Simulation summary

C20H16Br2 [P-1], (001)-plane biaxial strain: +0.75% by r2SCAN+D3(BJ) → energy relative to the unstrained cell 0.025 meV/atom, mean in-plane stress, positive in tension 0.132 GPa
LaYScAlO6 [R3], (0001)-plane biaxial strain: +1.6% by GGA-PBEsol → energy relative to the unstrained cell 6.939 meV/atom, mean in-plane stress, positive in tension 6.160 GPa